Calculated properties

PBEsol gives TiZnPb2 (space group P4/mmm) (remark: doubtful) a mean Fermi velocity of 4.789 10⁵ m/s. PBEsol gives Ag2Se (space group P-3m1) (remark: doubtful) a mean Fermi velocity of 4.509 10⁵ m/s. WC predicts that AgInTe2 (space group P3m1) has a mean Fermi velocity of 2.882 10⁵ m/s. MGGAC gives WNiCoCu (space group F-43m) a mean Fermi velocity of 3.371 10⁵ m/s and a spin polarisation near the Fermi level of 44.79 %. r2SCAN gives SnSb3 (space group I4/mmm) (remark: doubtful) a mean Fermi velocity of 9.178 10⁵ m/s. r2SCAN predicts that YbPt (space group Pm-3m) (+2.4% biaxial strain in (111), no Poisson relaxation) (remark: doubtful) has a mean Fermi velocity of 0.337 10⁵ m/s. rSCAN predicts that NbPt (space group R-3m) (remark: doubtful) has a mean Fermi velocity of 6.017 10⁵ m/s. LDA gives SiPd2 (space group I4/mmm) (remark: doubtful) a mean Fermi velocity of 7.663 10⁵ m/s. rev-vdW-DF2 gives ZrPo (space group P6_3/mmc) a mean Fermi velocity of 1.670 10⁵ m/s. LDA gives hcp Pt (remark: doubtful) a mean Fermi velocity of 3.544 10⁵ m/s. SCAN predicts that Hf2OsIn (space group P4/mmm) (on the lattice of Hf2FeIn) (remark: doubtful) has a mean Fermi velocity of 3.098 10⁵ m/s. r2SCAN predicts that BaPd2 (space group P6/mmm) (remark: doubtful) has a mean Fermi velocity of 4.680 10⁵ m/s. AM05 predicts that ordered PbTe0.5Se0.5 (space group P4/mmm) (remark: doubtful) has a mean Fermi velocity of 4.073 10⁵ m/s. r2SCAN gives TaN (space group P6_3/mmc) (using the HfN cell parameters) (remark: doubtful) a mean Fermi velocity of 5.116 10⁵ m/s. AM05 predicts that NbPt3 (space group I4/mmm) (biaxially strained by +1.2% in the (001) plane) has a mean Fermi velocity of 4.405 10⁵ m/s. OFR2 gives V2CrFe (space group Fm-3m) (remark: doubtful) a mean Fermi velocity of 3.009 10⁵ m/s.